Calculated properties

r2SCAN+rVV10 predicts that the fluorinated anatase TiO2 (001) surface (4.7 terminal F/nm²) with 0.8 HF/nm² adsorbed (simulation cell with a 1.28 nm² cross-section parallel to the surface) (remark: a rebuilt layer, which a real surface needn't reach; from a provisional projection) has a mean H-O ICOHP for added hydrogen bonded to 1 O of -9.48 eV and a mean H-O bond order (ICOBI) for added H bonded to 1 O of 0.77.
r2SCAN+rVV10 predicts that Y2O3(111) (bixbyite phase, fluorinated, 3.1 μ-F/nm²) + 1.0 adsorbed HF/nm² (simulation cell with a 1.94 nm² cross-section parallel to the surface) (remark: from a provisional projection) has a mean H-O ICOHP for added hydrogen bonded to 1 O of -9.37 eV and a mean H-O bond order (ICOBI) for added H bonded to 1 O of 0.82.